Simulation summary

Rb₂I₃BrF₂ (Pmm2) / PET-MAD-S 1.6+D3(BJ) (machine-learned potential) / energy relative to the ordered I4mm structure: -9.208 meV atom⁻¹
Pt₂CoPdNi₄Si₄ (Amm2) / mBEEF (remark: doubtful: it includes the strain energy of another functional's geometry) / energy relative to the ordered I4mm structure: -6.066 meV atom⁻¹